Simulation summary

| Crystal | Space group | System | Method | Remark | Result |
|---|---|---|---|---|---|
| monoclinic Al$_{7}$InN$_{8}$ | Cm | chromium-on-indium substitution, an ordered alloy | r2SCAN with HSE06 band edges | a further charge may be stable; this method missed its lab check | lowest stable defect charge state -1 e |
| gas-phase reaction Ga(NEtMe) → GaH + MeN=CHMe | - | - | transition-state theory on ωB97M(2)//PBE0-D3(BJ) | not checked against measurements; the saddle lies below the separated products | log10 k$_{uni}$ (s⁻¹) in the high-pressure limit at 200 °C -2.0; log10 k$_{uni}$ (s⁻¹) in the high-pressure limit at 300 °C 0.8; log10 k$_{uni}$ (s⁻¹) in the high-pressure limit at 400 °C 2.7 |
| RuO(Me-amd)(ads) on Ru(10$\bar{1}$5) | - | Me-amd: N,N'-dimethylacetamidinate | rev-vdW-DF2 | this method missed its lab check | E$_{f}$ [Ru(s)/CH$_{4}$(g)/NH$_{3}$(g)/H$_{2}$O(g)/H$_{2}$(g) references] 1.92 eV |
| amorphous 3:1:2 indium-gallium-zinc oxide | - | Zn atom (bonded to 4 O; 2.54 Å from the defect) at an O vacancy (charge +2; the missing O was bonded to 2 In and 2 Zn; nearest metals Zn at 2.1 Å, In at 2.4 Å, In at 2.5 Å, Zn at 2.5 Å and In at 3.2 Å) | r2SCAN | such values missed their lab check; a learned potential made the glass | ⁶⁷Zn C_Q 20.5 MHz; asymmetry η$_{Q}$ of the quadrupole coupling tensor 0.66 |
| non-crystalline In-Ga oxide of metal composition In:Ga = 1:5 | - | Ga atom (bonded to 4 O at 1.79 to 1.89 Å), defect-free, quenched sample 2 | HSE06 on r2SCAN geometries | such values missed their lab check; a learned potential made the glass | ⁷¹Ga QCC (C_Q) -22.4 MHz |
| superlattice of alternating rutile TiO$_{2}$ and SiO$_{2}$ layers in the (001) orientation | - | 2 and 1 cation planes in turn, stress-free, space group P21/c | DD-PBE0 on r2SCAN+rVV10 geometries | not checked against measurements | computed VBM–CBM gap 2.89 eV |
| Pca21 La:HfO$_{2}$ (6.25% La on the cation sublattice, 1.56% compensating V_O on the O sublattice, dopants filling adjacent (001) cation planes in sequence) | - | stress-free, Hf30La2O63 cell, uniform polarization reversal through the tetragonal structure | r2SCAN | not checked against measurements; the tetragonal structure is distorted | ferroelectric switching barrier 67.7 meV per formula unit; total energy change on polarization reversal with the dopant configuration frozen 41.3 meV per formula unit; c-axis spontaneous polarization, half the polarization change on switching 48.5 μC cm⁻² |
| atomic Si adsorbed on the Hf/Si-terminated (101) facet of Hf$_{2}$Si (structure type CuAl$_{2}$) | - | ideal cut, lowest-energy termination | r2SCAN | not checked against measurements; may include the magnetism of the slab's underside; this ideal face wouldn't be stable in equilibrium | hTST prefactor for jumps across [$\bar{1}$$\bar{1}$1] 100 THz; imaginary frequency at the top of the migration barrier across [$\bar{1}$$\bar{1}$1], given as a positive number 4.4 THz |
| P21/c monoclinic phase of HfO$_{2}$ with Cr dopants at 6.25% of cation sites and charge-neutralizing O vacancies at 1.56% of sites | - | stress-free, one quasi-random Hf30Cr2O63 cell | r2SCAN+rVV10 | - | monoclinic angle β 99.3 °; volume per cation 34.12 Å³; spin-only net moment per cell, calculation started from ferromagnetic alignment 6 μB |
| aqueous Si-N bond scission in SiF$_{3}$-N(SiH$_{3}$)$_{2}$ (a cluster representing silicon nitride) by H$_{3}$PO$_{4}$ in the presence of H$_{3}$O⁺ | - | 3 further explicit waters, etchant at 1 mol/L, its parts already together, associative path | r2SCAN-D4/SMD//B3LYP-D4 | this method missed its lab check; the change with temperature is unreliable; ωB97M-V's Si-N barriers are far below those from measured etch rates | log10 of the Eyring rate constant per bond (s⁻¹) at 80 °C and 1 M preassociated etchant 6.3; log10 of the Eyring rate constant per bond (s⁻¹) at 160 °C and 1 M preassociated etchant 5.6 |
| ferroelectric Pca2_1 Hf$_{0.5}$Zr$_{0.5}$O$_{2}$(001) film sandwiched between Mo(110) electrodes under short-circuit conditions | - | 8 cation planes thick, ordered alloy, bcc Mo strained to fit the film, abrupt single-domain model, polarization counted from cubic fluorite, with Al in place of all the outermost cations and 1/2 O removed for each outermost cation at its top interface, polarized away from the top interface, at the interface that the polarization points toward | r2SCAN+rVV10 | not checked against measurements; the film reconstructed here | density of atomic contacts across the interface between film-side Hf and electrode-side Mo 13.9 per nm²; minimum Hf(film)–Mo(electrode) interatomic distance d$_{min}$ 2.83 angstrom; average Hf–Mo contact length (Hf in the film, Mo in the electrode) 3.29 angstrom |
| solid Zr(C14H25N2)2(NMe2)2 (C14H25N2 has SMILES CC(=NC1CCCCC1)[N-]C1CCCCC1) | - | molecular crystal, space group P21/c, 4 formula units per primitive cell | PBE0-D4//rev-vdW-DF2 | the same calculation in rev-vdW-DF2 missed its lab check on differences between like compounds | energy of sublimation in the static-lattice approximation 143.2 kJ mol⁻¹; molar enthalpy of sublimation at T = 298 K, taken as the electronic sublimation energy minus 2RT 138.3 kJ mol⁻¹; dispersion component (D4) of the static energy of sublimation 179.1 kJ mol⁻¹ |